{"compound": "CuGe2As3", "space_group": "Imm2", "method": "r2SCAN", "L* (CIELAB colour)": 71, "CIELAB a* (+ red, − green)": -1, "CIELAB yellow-blue coordinate b*": -3, "colour coordinate C* (CIELAB)": 3}
{"compound": "Bi2InCa3N", "space_group": "Immm", "method": "r2SCAN+rVV10", "L* (CIELAB colour)": 69, "CIELAB a* (+ red, − green)": -1, "CIELAB yellow-blue coordinate b*": -10, "colour coordinate C* (CIELAB)": 10}
{"compound": "PdNi2MgN", "space_group": "P4/mmm", "method": "r2SCAN", "L* (CIELAB colour)": 73, "CIELAB a* (+ red, − green)": 4, "CIELAB yellow-blue coordinate b*": 2, "colour coordinate C* (CIELAB)": 4}
{"compound": "Zn3Au2Sr2", "space_group": "C2/m", "method": "r2SCAN", "L* (CIELAB colour)": 83, "CIELAB a* (+ red, − green)": 1, "CIELAB yellow-blue coordinate b*": 0.00, "colour coordinate C* (CIELAB)": 1}